{"compound": "Cu at the Σ7 (21-30)[0001] symmetric tilt grain boundary in hcp Ru", "system": "one solute atom per 0.61 nm²", "method": "DFT (r2SCAN)", "remark": "not checked against measurements; the host has moments that may be an artifact", "surface segregation energy from a substitutional site in bulk Ru, solute left at its as-cleaved site (negative if bound) [eV]": -1.36}